SrCa3CdO5 in R3m | hybrid DFT (HSE06) | calculated minimum vertical gap between the valence and conduction bands 4.16 eV
Na2Si9P2 in P-4m2 | hybrid DFT (HSE06) | calculated minimum vertical gap between the valence and conduction bands 0.33 eV
Na2MgTi(PO4)2(SO4) in Cc | hybrid DFT (HSE06) | calculated minimum vertical gap between the valence and conduction bands 3.85 eV
BaCu2O4 in I41/a | hybrid DFT (HSE06) | calculated minimum vertical gap between the valence and conduction bands 2.28 eV | calculated band gap including spin-orbit coupling 2.25 eV | calculated density 5.90 g/cm^3 | decomposition energy ΔE_d (compound minus competing phases) 91 meV per atom